GeSnO4 in P63 was studied in SCAN, where its m$_h$* (harmonic average over directions) equals 3.211 m₀.
Within r2SCAN, In5Al3N8 in P3m1 is found to have a m$_h$* (harmonic average over directions) of 0.446 m₀.
Ga$_2$AlAs$_3$ in P3m1 was studied in PBE+D3(BJ), where its m$_h$* (harmonic average over directions) equals 0.123 m₀.
Within PBEsol+D3, MgS (magnesium sulphide) in P6$_3$mc is found to have a m$_h$* (harmonic average over directions) of 0.760 m₀.